Calculated properties

CoAl [P4/mmm] was studied in DFT (LDA), where its calculated density equals 6.508 g/cm^3, its nearest-neighbor distance averaged over all atoms equals 2.424 Å, its average bond length from Al to its 12 closest atoms equals 2.549 Å and its average bond length from Co to its 12 closest atoms equals 2.549 Å. As measured, CoAl (B2, Pm-3m) has a density of 6.14 g/cm³ (from lattice parameters).